DFT results

compound & space group & case & method & remark & result & observed \\
\hline
SrCaF4 & R-3m & Ag substituting for Ca, under -1.5% of biaxial strain in the (0001) plane ({111} on the underlying cubic axes), 1 in 4 & PBE0@PBE & - & computed widest gap near the Fermi level 4.917 eV; computed gap between filled and empty levels 3.261 eV; net spin moment of the cell 1 μB; largest spin moment on one atom 0.577 μB & - \\
cubic silver(I) oxide & - & (111) slab, t$_{film}$ = 5.4 Å & PET-OMat-S+D3(BJ) (machine-learned potential) & - & surface energy 0.74 J/m² & - \\
Heusler VCo$_{2}$Al & - & - & WC & - & computed band gap 0.00 eV & - \\
Re2C & P63/mmc & neutral C vacancy, 24-atom cell, Re-rich & SevenNet-l3i5 (machine-learned potential) & - & defect formation energy 0.97 eV & - \\
MgAl & Fd$\bar{3}$m & (001) slab, t$_{film}$ = 6.4 Å & PBEsol & doubtful & density of states within about 0.2 eV of the Fermi level 0.547 states/eV per atom & - \\
cubic indium(III) arsenide & F$\bar{4}$3m & - & PBEsol & - & bulk modulus 56 GPa & bulk modulus = 57.2 GPa \\
alpha-quartz germania & P3$_{2}$21 & (0001) slab, t$_{film}$ = 7.7 Å & LDA & - & ionization potential 8.37 eV & - \\
purple gold (AuAl$_{2}$) & - & Cu-on-Au substitution, site fraction 1/16 & SevenNet-0 (machine-learned potential) & - & substitution energy 0.78 eV & - \\
lithium manganese arsenate & I$\bar{4}$ & (100) slab, t$_{film}$ = 5.0 Å & PBE & - & electron affinity 4.15 eV & - \\
GeSi$_{11}$ & P$\bar{4}$m2 & neutral Ge vacancy, 48-site supercell, μ_Si at the Si-rich limit & PBEsol & doubtful: it includes the strain energy of another functional's geometry & defect formation energy 3.75 eV & - \\
2H-SnS2 & P-3m1 & - & PBE & - & computed smallest direct gap 1.611 eV & smallest direct gap = 2.88 eV (CdI2 type, single crystal, forbidden direct transitions, optical absorption) \\
PtSSe & P$\bar{3}$m1 & vanadium-on-Pt substitution, site fraction 1/8 & PBE+D3(BJ) & - & lattice constant a 3.650 Å; lattice constant c 9.681 Å; mean distance from the doped site to its 6 nearest neighbours 2.461 Å; change in volume per atom 0.460 % & - \\
Sn2GeSSe5 & Cm & - & LDA & doubtful: the gap is so narrow that the bands may be inverted & mean electron mass 0.33 electron masses & - \\
zinc blende SiGe & - & (110) slab, 3.9 Å layer with hydrogen surface passivation & HSE06 & - & ionization potential 5.45 eV & - \\
GeSi$_{2}$N$_{4}$ & I$\bar{4}$2d & B-on-Si substitution, site fraction 1/8 & PBEsol & - & net spin moment of the cell 0.994 μB; largest spin moment on one atom 0.078 μB & - \\
ZrSi2N4 & I-42d & - & PBEsol & doubtful: it includes the strain energy of another functional's geometry & energy of formation -1.28 eV per atom & - \\